Simulation summary

At the PBEsol level, the antipolar Pbca phase of ZrO₂ with 6.25% Ge substitution on the cation sublattice (clamped to the polar phase's (001) plane at +2% biaxial strain, in its own lowest orientation, one quasi-random Zr30Ge2O64 cell) (remark: not checked against measurements) shows a shortest edge length of the pseudo-cubic unit cell of 4.919 Å, a length of the middle pseudocubic axis of 5.133 Å and a longest pseudocubic lattice constant of 5.385 Å.

According to r²SCAN+rVV10, ZrO₂ in the monoclinic P21/c phase with cation-site fractions of 6.25% Gd and 6.25% Sc and a compensating O-site vacancy fraction of 3.12% (stress-free, one quasi-random Zr28Gd2Sc2O62 cell) (remark: not checked against measurements) has a shortest edge length of the pseudo-cubic unit cell of 5.171 Å, a length of the middle pseudocubic axis of 5.212 Å and a longest pseudocubic lattice constant of 5.319 Å.

According to LDA, monoclinic HfO₂ (P21/c) alloyed with Zr at 50% of the metal sites (stress-free, one quasi-random Hf16Zr16O64 cell) has a shortest edge length of the pseudo-cubic unit cell of 5.067 Å, a length of the middle pseudocubic axis of 5.161 Å and a longest pseudocubic lattice constant of 5.228 Å.

At the PBEsol level, tetragonal (P42/nmc) ZrO2 with In on 6.25% of the cation sites and compensating vacancies on 1.56% of the O sites (stress-free, one quasi-random Zr30In2O63 cell) (remark: not checked against measurements) shows a shortest edge length of the pseudo-cubic unit cell of 5.075 Å, a length of the middle pseudocubic axis of 5.077 Å and a longest pseudocubic lattice constant of 5.176 Å.

According to r2SCAN, Mg-substituted m-phase Hf₀.₅Zr₀.₅O₂ (P21/c) with a Mg cation fraction of 3.12% and a compensating O-vacancy fraction of 1.56% (stress-free, one quasi-random Zr16Hf15MgO63 cell) (remark: not checked against measurements) has a shortest edge length of the pseudo-cubic unit cell of 5.139 Å, a length of the middle pseudocubic axis of 5.194 Å and a longest pseudocubic lattice constant of 5.311 Å.

According to PBEsol, Mn-substituted Pbca Hf₀.₅Zr₀.₅O₂ (antipolar orthorhombic), Mn/(all cations) = 9.38%, compensating O vacancy site fraction = 4.69% (stress-free, one quasi-random Zr15Hf14Mn3O61 cell) (remark: not checked against measurements) has a shortest edge length of the pseudo-cubic unit cell of 5.026 Å, a length of the middle pseudocubic axis of 5.083 Å and a longest pseudocubic lattice constant of 5.180 Å.

According to LDA, monoclinic (P21/c) HfO2 with Cr on 12.5% of the cation sites and compensating vacancies on 3.12% of the O sites (stress-free, one quasi-random Hf28Cr4O62 cell) (remark: not checked against measurements) has a shortest edge length of the pseudo-cubic unit cell of 5.043 Å, a length of the middle pseudocubic axis of 5.082 Å and a longest pseudocubic lattice constant of 5.210 Å.

At the r2SCAN level, ZrO₂ in the tetragonal P42/nmc phase with 6.25% silicon and 6.25% cerium substitution on the cation sublattice (stress-free, one quasi-random Zr28Si2Ce2O64 cell) (remark: not checked against measurements; the tetragonal cell is distorted, and is tetragonal only on average) shows a shortest edge length of the pseudo-cubic unit cell of 5.098 Å, a length of the middle pseudocubic axis of 5.100 Å and a longest pseudocubic lattice constant of 5.279 Å.

According to LDA, monoclinic (P21/c) HfO2 with uncompensated vacancies on 1.56% of the O sites (clamped to the polar phase's (111) plane at +2% biaxial strain, in its own lowest orientation, Hf32O63 cell) (remark: not checked against measurements) has a shortest edge length of the pseudo-cubic unit cell of 4.880 Å, a length of the middle pseudocubic axis of 5.034 Å and a longest pseudocubic lattice constant of 5.263 Å.

According to HSE06, t-Hf₀.₅Zr₀.₅O₂:B (P42/nmc) with 6.25% B on the cation sublattice and 1.56% charge-compensating V_O on the O sublattice (stress-free, one quasi-random Hf15Zr15B2O63 cell) (remark: not checked against measurements; the tetragonal cell is distorted, and is tetragonal only on average) has a shortest edge length of the pseudo-cubic unit cell of 5.083 Å, a length of the middle pseudocubic axis of 5.087 Å and a longest pseudocubic lattice constant of 5.160 Å.

According to PBEsol, Ca-substituted m-phase Hf₀.₅Zr₀.₅O₂ (P21/c) with a Ca cation fraction of 9.38% and a compensating O-vacancy fraction of 4.69% (stress-free, one quasi-random Zr15Hf14Ca3O61 cell) (remark: not checked against measurements) has a shortest edge length of the pseudo-cubic unit cell of 5.155 Å, a length of the middle pseudocubic axis of 5.182 Å and a longest pseudocubic lattice constant of 5.307 Å.

According to r²SCAN+rVV10, HfO₂ in the tetragonal P42/nmc phase with 3.12% indium and 3.12% tantalum substitution on the cation sublattice (stress-free, one quasi-random Hf30InTaO64 cell) (remark: not checked against measurements) has a shortest edge length of the pseudo-cubic unit cell of 5.051 Å, a length of the middle pseudocubic axis of 5.052 Å and a longest pseudocubic lattice constant of 5.187 Å.

At the r²SCAN+rVV10 level, polar orthorhombic ZrO₂ with Ce substituting for 6.25% of the cations (clamped to the polar phase's (001) plane at +1% biaxial strain, in its own lowest orientation, one quasi-random Zr30Ce2O64 cell) (remark: not checked against measurements) shows a shortest edge length of the pseudo-cubic unit cell of 5.060 Å, a length of the middle pseudocubic axis of 5.139 Å and a longest pseudocubic lattice constant of 5.341 Å.

At the PBEsol level, tetragonal (P42/nmc) ZrO2 with In on 6.25% of the cation sites and Ta on 6.25% of the cation sites (stress-free, one quasi-random Zr28In2Ta2O64 cell) (remark: not checked against measurements) shows a shortest edge length of the pseudo-cubic unit cell of 5.070 Å, a length of the middle pseudocubic axis of 5.071 Å and a longest pseudocubic lattice constant of 5.203 Å.

At the PBEsol level, polar Pca2₁ Hf₀.₅Zr₀.₅O₂ containing La on 6.25% of cation sites together with compensating O-site vacancies on 1.56% of O sites (clamped to the polar phase's (001) plane at +3% biaxial strain, in its own lowest orientation, one quasi-random Hf15Zr15La2O63 cell) (remark: not checked against measurements) shows a shortest edge length of the pseudo-cubic unit cell of 4.974 Å, a length of the middle pseudocubic axis of 5.212 Å and a longest pseudocubic lattice constant of 5.429 Å.

At the r²SCAN+rVV10 level, monoclinic (P21/c) Hf0.5Zr0.5O2 with Ca on 3.12% of the cation sites and compensating vacancies on 1.56% of the O sites (clamped to the polar phase's (111) plane at +3% biaxial strain, in its own lowest orientation, one quasi-random Zr16Hf15CaO63 cell) (remark: not checked against measurements) shows a shortest edge length of the pseudo-cubic unit cell of 4.989 Å, a length of the middle pseudocubic axis of 5.154 Å and a longest pseudocubic lattice constant of 5.347 Å.